First-principles data

crystal; space group; method; states at the Fermi level per eV per atom of its element (Sc 3d); states at the Fermi level per eV per atom of its element (Zr 4d); states at the Fermi level per eV per atom of its element (Rh 4d)
Sc3ZrRh; C2/m; r²SCAN; 0.81; 1.33; 0.25